First-principles data

Calculations on the interface between lanthanum monosilicide and beryllium telluride (001) with r2SCAN with HSE06 band edges (remark: this method failed a lab check: a barrier's change between two contacts on one III–V crystal; this method failed a lab check: a barrier's change between two nitrides or other such compounds on Si or Ge) yield a barrier height ΦBn of 1.28 eV and a barrier height ΦBp of 1.13 eV.